a shorted capacitor of polar (Pca21) Hf0.5Zr0.5O2 (001) between Mo(110) electrodes, 8 cation planes thick, ordered alloy, bcc Mo strained to fit the film, abrupt single-domain model, polarization counted from cubic fluorite, with Hf in place of all the outermost cations at its top interface, polarized away from the top interface, at the interface that the polarization points away from by r2SCAN+rVV10 (remark: not checked against measurements) → interlayer spacing between the last cation layer of the film and the first electrode layer 2.78 Å, vertical buckling in the electrode's terminating layer at the interface 0.28 Å, net Bader charge on the half of the electrode adjacent to the interface 3.07 e/nm², avg. Bader charge, outermost film O -1.24 e, max. height of film O above the film's terminating cation layer 1.48 Å
CH3CH2CH3 adsorbed on Pt(111) by rev-vdW-DF2 (remark: this method missed its lab check) → adsorption energy E_ads (negative = bound) -0.43 eV, ΔEf [CH₄(g)/H₂(g) reference] 0.90 eV
c-BN, complex formed by a Mg-for-B substitution and a missing N atom (MgB–VN), charge 0, atom: B with 3 N at 1.50 to 1.53 Å, 1.7 Å from the defect by DFT-r2SCAN (remark: the vacancy's electrons may be shared out unevenly) → ground-state Bader charge of B 1.73 e, change in B Bader charge relative to the perfect crystal -0.46 e
N₂OSi₂ [Cmc2₁, #36], Co-for-Si substitution (CoSi), charge -1, spin 2, about C1 symmetry, nucleus: Si with 1 O at 1.63 Å and 3 N at 1.68 to 1.74 Å, 3.06 Å from the atom with the most spin by r2SCAN on HSE06 geometries → spin density integrated over the atom's Voronoi cell 0.014 electrons